compound & case & theory & remark & result \\
\hline
gas-phase abstraction Ru(CH3)Cp(CO)2 + CH3 → Ru(CH2)Cp(CO)2 + CH4 & - & ωB97M-V//ωB97X-D3(BJ) & this method missed its lab check on activation energies & enthalpy of activation at 298 K (doublet pathway, from separated reactants) 44.2 kJ/mol \\
gas-phase conversion of ReCl$_5$ to ReCl$_4$I via protonolysis by HI with release of HCl & - & ωB97M-V//ωB97X-D3(BJ) (ωB97X-V for some structures) & this method missed its lab check on activation energies; strong spin-orbit coupling is left out & transition-state enthalpy relative to the separated reactants at 298 K for the triplet pathway 24.2 kJ/mol \\
the gas-phase protolysis Sn(CH3O)2(CH3)2 + CH3OH → Sn(CH3O)3(CH3) + CH4 & - & ωB97M-V//ωB97X-D3(BJ) & this method missed its lab check on activation energies & activation enthalpy at 298 K relative to the separated reactants on the singlet surface 116.8 kJ/mol \\
AlH$_2$(CH$_3$) + SiH$_4$ → AlH$_3$ + SiH$_3$CH$_3$ (gas-phase ligand exchange) & - & ωB97M-V//ωB97X-D3(BJ) & not checked against measurements & activation enthalpy at 298 K relative to the separated reactants on the singlet surface 91.1 kJ/mol \\
the gas-phase oxidative addition CuCp + CH3OH → CuH(CH3O)Cp & - & ωB97M-V//ωB97X-D3(BJ) & this method missed its lab check on activation energies & activation enthalpy at 298 K relative to the separated reactants on the singlet surface 94.6 kJ/mol \\
the gas-phase ligand exchange Si(OCH3)4 + GeH4 → SiH(OCH3)3 + GeH3OCH3 & - & PW6B95-D3(BJ)//ωB97X-D3(BJ) & not checked against measurements & activation enthalpy at 298 K relative to the separated reactants on the singlet surface 146.0 kJ/mol \\
homogeneous gas reaction SnCl$_2$ + CH$_3$ → SnCl + CH$_3$Cl (abstraction route) & - & CCSD(T)//ωB97X-D3(BJ) & the same calculation in ωB97M-V missed its lab check on activation energies; a large T1 diagnostic; its basis overbinds saddles with such heavy atoms, so the barrier is probably too low & enthalpy of activation at 298 K (doublet pathway, from separated reactants) 78.3 kJ/mol \\
gas-phase protolysis Ni(CH2CHCH2)2 + CH3C(O)OH → Ni(CH2CHCH2)(CH3C(O)O) + CH3CHCH2 & - & ωB97M-V//ωB97X-D3(BJ) & this method missed its lab check on activation energies & activation enthalpy at 298 K relative to the separated reactants on the singlet surface 39.3 kJ/mol \\
the gas-phase protolysis B(CH3)3 + CH3C(O)OH → B(CH3)2(OC(CH3)(O)) + CH4 & - & r2SCAN-D4//ωB97X-D3(BJ) & the same calculation in ωB97M-V missed its lab check on activation energies & activation enthalpy at 298 K relative to the separated reactants on the singlet surface 10.8 kJ/mol \\
gas-phase reaction of the precursor Rh(C$_2$H$_4$)$_2$(acac) with the co-reactant CH$_4$, giving RhH(C$_2$H$_4$)$_2$(acac)(CH$_3$) by oxidative addition & acac: acetylacetonate & ωB97M-V//ωB97X-D3(BJ) & this method missed its lab check on activation energies & activation enthalpy at 298 K relative to the separated reactants on the singlet surface 156.6 kJ/mol \\
TaHCl$_4$ + SiH$_4$ → TaH$_2$Cl$_3$ + SiH$_3$Cl (gas-phase ligand exchange) & - & CCSD(T)//ωB97X-D3(BJ) & not checked against measurements; its basis overbinds saddles with such heavy atoms, so the barrier is probably too low & activation enthalpy at 298 K relative to the separated reactants on the singlet surface 86.4 kJ/mol \\
gas-phase reaction between MoO$_2$Cl$_2$ and HCOOH yielding the addition product MoO(HCOO)(OH)Cl$_2$ & - & CCSD(T)//ωB97X-D3(BJ) & not checked against measurements; its basis overbinds saddles with such heavy atoms, so the barrier is probably too low & activation enthalpy at 298 K relative to the separated reactants on the singlet surface 22.5 kJ/mol \\
the gas-phase oxidative addition Ru(CH2CHCH2)2 + CH3CH2I → Ru(CH2CHCH2)2(C2H5)I & - & PW6B95-D3(BJ)//ωB97X-D3(BJ) & the same calculation in ωB97M-V missed its lab check on activation energies; part of the path wasn't followed, so the barrier may be higher; backside and radical paths weren't searched & activation enthalpy at 298 K relative to the separated reactants on the singlet surface -44.4 kJ/mol \\
gas-phase abstraction Ti(N(CH3)2)2Cl2 + CH3 → Ti(N(CH3)2)2Cl + CH3Cl & - & PBE0-D3(BJ)//ωB97X-D3(BJ) & the same calculation in ωB97M-V missed its lab check on activation energies; the saddle lies below the separated products & enthalpy of activation at 298 K (doublet pathway, from separated reactants) 66.6 kJ/mol \\
the gas-phase abstraction Rh(MeCp)(chd) + Cl → Rh(cyclo[CH2CHCHCHCHCH])(MeCp) + HCl & chd: 1,3-cyclohexadiene & r2SCAN-D4//ωB97X-D3(BJ) & the same calculation in ωB97M-V missed its lab check on activation energies; the saddle lies below the separated products & enthalpy of activation at 298 K (doublet pathway, from separated reactants) -108.4 kJ/mol \\
SiHBr$_3$ + AlH$_3$ → SiH$_2$Br$_2$ + AlH$_2$Br (gas-phase ligand exchange) & - & PW6B95-D3(BJ)//ωB97X-D3(BJ) & not checked against measurements & activation enthalpy at 298 K relative to the separated reactants on the singlet surface -6.1 kJ/mol \\